| Crystal | Case | Method | Remark | Segregation energy from the film center, negative if favorable [eV per Zn] |
|---|---|---|---|---|
| isolated slab with 6 metal-atom layers built from bulk P21/c ZrO$_2$ in the (001) orientation | 2x1 cell, bare film, Zn-doped at 1 Zr sites with 1 O vacancy, cell area 54 Å², dopants in the 2nd cation layer | PBEsol on r2SCAN+rVV10 geometries | the same calculation in r2SCAN+rVV10 missed its lab check; the doped film is only metastable with the dopants in the middle | -0.561 |